## ThFe2Co3 [P6/mmm]
r2SCAN results
calculated electronic band gap: 0.00 eV

## PtCrO4 [I41md]
r2SCAN results
calculated electronic band gap: 0.00 eV

## AlSbO3 [R-3]
r²SCAN+D4 results
calculated electronic band gap: 3.19 eV

## Cu2NiO3 [Pmmn]
r2SCAN results
calculated electronic band gap: 1.04 eV

## CsCaSb [P4/nmm]
PBE results
calculated electronic band gap: 1.61 eV

## Rb2LiBr3 [Cmcm]
HSE06 results
calculated electronic band gap: 5.54 eV

## Mn2Co2C [P4/mmm]
r2SCAN results
calculated electronic band gap: 0.00 eV

## Ca6Sn5Si7O30 [P-1]
r²SCANh results
calculated electronic band gap: 5.23 eV

## LaAlF6 [Fm-3m]
r²SCAN0 results
calculated electronic band gap: 10.49 eV

## LaRh6Ge4 [P-6m2]
r2SCAN results
calculated electronic band gap: 0.00 eV

## VCl2 [Pmma]
HSE06 results
calculated electronic band gap: 3.40 eV

## KNi2AsO6 [P312]
r²SCAN+U results
calculated electronic band gap: 1.35 eV